First-principles data

[r²SCAN] Ti₂VO₅ (Cmcm): area-averaged γ of the equilibrium crystal shape (ECS) = 0.95 J m-2, percentage of total facet area from the dominant form in the equilibrium morphology = 47 %, flatness of the minimum-surface-energy crystal shape = 1.1, elongation of the Wulff shape = 1.098, equilibrium morphology sphericity = 0.86, E_f of a 5 nm nanoparticle = -2.993 eV atom⁻¹
[rev-vdW-DF2] hexagonal Sb₂Te: area-averaged γ of the equilibrium crystal shape (ECS) = 0.37 J m-2, percentage of total facet area from the dominant form in the equilibrium morphology = 36 %, flatness of the minimum-surface-energy crystal shape = 1.86, elongation of the Wulff shape = 1, equilibrium morphology sphericity = 0.87, E_f of a 5 nm nanoparticle = 0.045 eV atom⁻¹
[r²SCAN] AlB2-type NbB2 (P6/mmm): area-averaged γ of the equilibrium crystal shape (ECS) = 1.80 J m-2, percentage of total facet area from the dominant form in the equilibrium morphology = 100 %, flatness of the minimum-surface-energy crystal shape = 1.04, elongation of the Wulff shape = 1, equilibrium morphology sphericity = 0.88, E_f of a 5 nm nanoparticle = -0.618 eV atom⁻¹
[PBEsol] BaLa₅Te₈ (I4̄): area-averaged γ of the equilibrium crystal shape (ECS) = 0.57 J m-2, percentage of total facet area from the dominant form in the equilibrium morphology = 22 %, flatness of the minimum-surface-energy crystal shape = 1, elongation of the Wulff shape = 1.01, equilibrium morphology sphericity = 0.97, E_f of a 5 nm nanoparticle = -1.506 eV atom⁻¹
[r2SCAN+rVV10] La₃InO₆ (Ia3̄): area-averaged γ of the equilibrium crystal shape (ECS) = 0.823 J m-2, flatness of the minimum-surface-energy crystal shape = 1, elongation of the Wulff shape = 1, E_f of a 5 nm nanoparticle = -3.055 eV atom⁻¹
[LDA] Bi₂Se₃ (R3̄m): area-averaged γ of the equilibrium crystal shape (ECS) = 0.27 J m-2, percentage of total facet area from the dominant form in the equilibrium morphology = 58 %, flatness of the minimum-surface-energy crystal shape = 3.44, elongation of the Wulff shape = 1, equilibrium morphology sphericity = 0.712, E_f of a 5 nm nanoparticle = -0.289 eV atom⁻¹
[r²SCAN] ScNi₃Ga₂ (C2/m): area-averaged γ of the equilibrium crystal shape (ECS) = 1.612 J m-2, percentage of total facet area from the dominant form in the equilibrium morphology = 27 %, flatness of the minimum-surface-energy crystal shape = 1.18, elongation of the Wulff shape = 1.03, equilibrium morphology sphericity = 0.93, E_f of a 5 nm nanoparticle = -0.357 eV atom⁻¹
[r²SCAN] Mn₂Ir (I4/mmm): area-averaged γ of the equilibrium crystal shape (ECS) = 2.20 J m-2, percentage of total facet area from the dominant form in the equilibrium morphology = 39 %, flatness of the minimum-surface-energy crystal shape = 1.05, elongation of the Wulff shape = 1, equilibrium morphology sphericity = 0.93, E_f of a 5 nm nanoparticle = -0.138 eV atom⁻¹